Calculated properties

At the DD-RSH-CAM level, Sb on Cd's site in zinc-blende CdTe [F-43m] shows a nearest-neighbour distance dNN of Sb (neighbour: Cd), charge -1 of 2.84 Å and a magnitude of the Sb displacement from its lattice site for defect charge -1 of 1.09 Å.